formula  space group  method  result
In₇K₂Sr  Cmcm, No. 63  DFT (r2SCAN)  plasma frequency 2.58 eV; rms band velocity at the Fermi level 5.53 ×10⁵ m/s; resistivity–mean free path product (ρλ) 42.9 ×10⁻¹⁶ Ω m²; minimum plasma frequency 2.36 eV; highest plasma frequency ω_p in any direction 2.90 eV; ρλ product along the best axis 34.1 ×10⁻¹⁶ Ω m²
Co₉PrSi₄  I4/mcm, No. 140  DFT (r2SCAN)  plasma frequency 2.27 eV; rms band velocity at the Fermi level 2.58 ×10⁵ m/s; resistivity–mean free path product (ρλ) 28.9 ×10⁻¹⁶ Ω m²; minimum plasma frequency 2.23 eV; highest plasma frequency ω_p in any direction 2.34 eV; ρλ product along the best axis 27.2 ×10⁻¹⁶ Ω m²
CuFePt₃  C2/c, No. 15  DFT (r2SCAN)  plasma frequency 4.80 eV; rms band velocity at the Fermi level 4.45 ×10⁵ m/s; resistivity–mean free path product (ρλ) 12.1 ×10⁻¹⁶ Ω m²; minimum plasma frequency 3.74 eV; highest plasma frequency ω_p in any direction 5.51 eV; ρλ product along the best axis 9.19 ×10⁻¹⁶ Ω m²
Zr4PdCu3  Pmm2  DFT (r2SCAN)  plasma frequency 2.29 eV; rms band velocity at the Fermi level 2.22 ×10⁵ m/s; resistivity–mean free path product (ρλ) 23.4 ×10⁻¹⁶ Ω m²; minimum plasma frequency 1.55 eV; highest plasma frequency ω_p in any direction 2.92 eV; ρλ product along the best axis 15.9 ×10⁻¹⁶ Ω m²
LaNNi₂Sn  Cmcm, No. 63  DFT (r2SCAN)  plasma frequency 2.52 eV; rms band velocity at the Fermi level 2.67 ×10⁵ m/s; resistivity–mean free path product (ρλ) 22.3 ×10⁻¹⁶ Ω m²; minimum plasma frequency 1.84 eV; highest plasma frequency ω_p in any direction 2.87 eV; ρλ product along the best axis 18.2 ×10⁻¹⁶ Ω m²
GeIrS4  C2/m  r2SCAN+rVV10  plasma frequency 2.62 eV; rms band velocity at the Fermi level 2.45 ×10⁵ m/s; resistivity–mean free path product (ρλ) 18.8 ×10⁻¹⁶ Ω m²; minimum plasma frequency 1.65 eV; highest plasma frequency ω_p in any direction 3.11 eV; ρλ product along the best axis 14.0 ×10⁻¹⁶ Ω m²
GeLa₈Se₇  Fm-3m, No. 225  r2SCAN+rVV10  plasma frequency 4.04 eV; rms band velocity at the Fermi level 6.04 ×10⁵ m/s; resistivity–mean free path product (ρλ) 19.1 ×10⁻¹⁶ Ω m²
BaSrHfNbO6  F-43m  DFT (r2SCAN)  plasma frequency 2.84 eV; rms band velocity at the Fermi level 4.22 ×10⁵ m/s; resistivity–mean free path product (ρλ) 27.0 ×10⁻¹⁶ Ω m²
I₃La₄Pt₂  P-3m1, No. 164  r2SCAN+rVV10  plasma frequency 1.97 eV; rms band velocity at the Fermi level 2.63 ×10⁵ m/s; resistivity–mean free path product (ρλ) 34.8 ×10⁻¹⁶ Ω m²; minimum plasma frequency 0.45 eV; highest plasma frequency ω_p in any direction 2.39 eV; ρλ product along the best axis 23.7 ×10⁻¹⁶ Ω m²
Br₆HgPtRb₂  Fm-3m, No. 225  r2SCAN+rVV10  plasma frequency 1.03 eV; rms band velocity at the Fermi level 4.75 ×10⁵ m/s; resistivity–mean free path product (ρλ) 277 ×10⁻¹⁶ Ω m²
Ca5AgIn4  P4/mmm  DFT (r2SCAN)  plasma frequency 5.52 eV; rms band velocity at the Fermi level 8.28 ×10⁵ m/s; resistivity–mean free path product (ρλ) 14.3 ×10⁻¹⁶ Ω m²; minimum plasma frequency 5.00 eV; highest plasma frequency ω_p in any direction 5.75 eV; ρλ product along the best axis 12.9 ×10⁻¹⁶ Ω m²
CoPt3  R-3m  DFT (r2SCAN)  plasma frequency 7.10 eV; rms band velocity at the Fermi level 5.58 ×10⁵ m/s; resistivity–mean free path product (ρλ) 6.32 ×10⁻¹⁶ Ω m²; minimum plasma frequency 4.55 eV; highest plasma frequency ω_p in any direction 8.08 eV; ρλ product along the best axis 4.85 ×10⁻¹⁶ Ω m²
Cu4PdS4  I-42m  DFT (r2SCAN)  plasma frequency 2.85 eV; rms band velocity at the Fermi level 2.92 ×10⁵ m/s; resistivity–mean free path product (ρλ) 19.2 ×10⁻¹⁶ Ω m²; minimum plasma frequency 2.23 eV; highest plasma frequency ω_p in any direction 3.11 eV; ρλ product along the best axis 15.7 ×10⁻¹⁶ Ω m²
Zr2Ir2Sn  P4/mbm  DFT (r2SCAN)  plasma frequency 3.10 eV; rms band velocity at the Fermi level 6.07 ×10⁵ m/s; resistivity–mean free path product (ρλ) 33.4 ×10⁻¹⁶ Ω m²; minimum plasma frequency 2.80 eV; highest plasma frequency ω_p in any direction 3.63 eV; ρλ product along the best axis 26.9 ×10⁻¹⁶ Ω m²
PtRhY₃  P2₁/c, No. 14  DFT (r2SCAN)  plasma frequency 2.10 eV; rms band velocity at the Fermi level 2.39 ×10⁵ m/s; resistivity–mean free path product (ρλ) 28.8 ×10⁻¹⁶ Ω m²; minimum plasma frequency 1.97 eV; highest plasma frequency ω_p in any direction 2.26 eV; ρλ product along the best axis 27.4 ×10⁻¹⁶ Ω m²
Bi₆O₁₂Ta  R-3, No. 148  DFT (r2SCAN)  plasma frequency 1.46 eV; rms band velocity at the Fermi level 1.51 ×10⁵ m/s; resistivity–mean free path product (ρλ) 40.0 ×10⁻¹⁶ Ω m²; minimum plasma frequency 0.92 eV; highest plasma frequency ω_p in any direction 1.66 eV; ρλ product along the best axis 32.1 ×10⁻¹⁶ Ω m²
BLa₂Pt₆Sb  Cm, No. 8  DFT (r2SCAN)  plasma frequency 3.38 eV; rms band velocity at the Fermi level 4.67 ×10⁵ m/s; resistivity–mean free path product (ρλ) 21.7 ×10⁻¹⁶ Ω m²; minimum plasma frequency 2.77 eV; highest plasma frequency ω_p in any direction 4.18 eV; ρλ product along the best axis 15.6 ×10⁻¹⁶ Ω m²
AlLaPt₂Ti  I-4m2, No. 119  DFT (r2SCAN)  plasma frequency 2.99 eV; rms band velocity at the Fermi level 2.78 ×10⁵ m/s; resistivity–mean free path product (ρλ) 16.5 ×10⁻¹⁶ Ω m²; minimum plasma frequency 1.66 eV; highest plasma frequency ω_p in any direction 3.47 eV; ρλ product along the best axis 12.5 ×10⁻¹⁶ Ω m²
MgSn3  Pm-3m  DFT (r2SCAN)  plasma frequency 7.29 eV; rms band velocity at the Fermi level 12.3 ×10⁵ m/s; resistivity–mean free path product (ρλ) 12.0 ×10⁻¹⁶ Ω m²
C₂InSnZr₄  P-6m2, No. 187  DFT (r2SCAN)  plasma frequency 3.88 eV; rms band velocity at the Fermi level 5.81 ×10⁵ m/s; resistivity–mean free path product (ρλ) 19.4 ×10⁻¹⁶ Ω m²; minimum plasma frequency 2.72 eV; highest plasma frequency ω_p in any direction 4.35 eV; ρλ product along the best axis 15.7 ×10⁻¹⁶ Ω m²
IrPdIn2  P4/mmm  DFT (r2SCAN)  plasma frequency 6.56 eV; rms band velocity at the Fermi level 8.63 ×10⁵ m/s; resistivity–mean free path product (ρλ) 10.4 ×10⁻¹⁶ Ω m²; minimum plasma frequency 5.07 eV; highest plasma frequency ω_p in any direction 7.19 eV; ρλ product along the best axis 8.48 ×10⁻¹⁶ Ω m²
Ga₅Ge₂Y₄  P2/m, No. 10  DFT (r2SCAN)  plasma frequency 3.82 eV; rms band velocity at the Fermi level 5.18 ×10⁵ m/s; resistivity–mean free path product (ρλ) 18.8 ×10⁻¹⁶ Ω m²; minimum plasma frequency 3.58 eV; highest plasma frequency ω_p in any direction 4.12 eV; ρλ product along the best axis 17.0 ×10⁻¹⁶ Ω m²
CoCuHfRh  Pmmm, No. 47  DFT (r2SCAN)  plasma frequency 3.79 eV; rms band velocity at the Fermi level 4.46 ×10⁵ m/s; resistivity–mean free path product (ρλ) 16.7 ×10⁻¹⁶ Ω m²; minimum plasma frequency 2.88 eV; highest plasma frequency ω_p in any direction 4.36 eV; ρλ product along the best axis 12.3 ×10⁻¹⁶ Ω m²
AgAu₅Sc₆  Cmmm, No. 65  DFT (r2SCAN)  plasma frequency 4.44 eV; rms band velocity at the Fermi level 4.90 ×10⁵ m/s; resistivity–mean free path product (ρλ) 13.0 ×10⁻¹⁶ Ω m²; minimum plasma frequency 4.07 eV; highest plasma frequency ω_p in any direction 4.94 eV; ρλ product along the best axis 11.2 ×10⁻¹⁶ Ω m²